First-principles data

1. cubic Laves phase Co2Nb, Co-site Bi, 1 in 16: DFT (LDA) (remark: doubtful: it includes the strain energy of another functional's geometry) substitutional energy 2.16 eV
2. Cs2NaNbOF5 (space group I4mm), Ta substituting for Nb, 1 in 4: hybrid DFT (HSE06) substitutional energy -0.13 eV
3. Al4Nb2Y (space group I4/mmm), Nb-site W, 1 in 8: rev-vdW-DF2 (remark: doubtful: it includes the strain energy of another functional's geometry) substitutional energy 0.48 eV
4. TaHfS2Se2 (space group C2/m), S-site P, 1 in 12: mBEEF (remark: doubtful: it includes the strain energy of another functional's geometry) substitutional energy 1.37 eV
5. HgCd2S2Se (space group Cmc2_1), Hg-site Ga, 1 in 6: DFT-PBEsol substitutional energy -0.26 eV
6. ST12 Ge, Mg on a lattice site (site 1 of 2), 1 in 48: r²SCAN+SOC (remark: doubtful: it includes the strain energy of another functional's geometry) substitutional energy 1.38 eV
7. Pd3In7 (space group Im-3m), Na substituting for In (7-fold site), 1 in 28: r²SCAN+D3(BJ) substitutional energy 0.67 eV
8. GaIn7Se4S4 (space group P3m1), S-site I (site 2 of 4), 1 in 12: rVV10 substitutional energy 1.06 eV
9. AlB2-type TiB2 (space group P6/mmm), Ti-site In, 1 in 8: LAK (remark: doubtful: it includes the strain energy of another functional's geometry) substitutional energy 6.71 eV
10. AlGa5N4As2 (space group Cm), N-site Sb (site 2 of 4), 1 in 12: hybrid DFT (HSE06) (remark: doubtful: it includes the strain energy of another functional's geometry) substitutional energy 1.33 eV
11. CdCaRb2F6 (space group Fm-3m), Cd-site Hg, 1 in 4: DFT-PBEsol substitutional energy 2.43 eV
12. InZnGeAs3 (space group Cm), Zn-site Bi, 1 in 6: DFT-PBEsol substitutional energy 1.86 eV
13. InAlS2 (space group C2/m), I substituting for S (2-fold site), 1 in 16: rMS-RPBEl (remark: doubtful: it includes the strain energy of another functional's geometry) substitutional energy 0.87 eV
14. Pt2LuSi2 (space group P4/nmm), Lu-site Hf, 1 in 8: DFT (LDA) (remark: doubtful: it includes the strain energy of another functional's geometry) substitutional energy 1.14 eV
15. Nb2Ba4O9 (space group P6_3/m), Nb-site Sn, 1 in 4: N12 substitutional energy 6.29 eV
16. ZnPd2Ti (space group I4/mmm), Ti-site Zr, 1 in 8: hybrid DFT (HSE06) (remark: doubtful: it includes the strain energy of another functional's geometry) substitutional energy -0.21 eV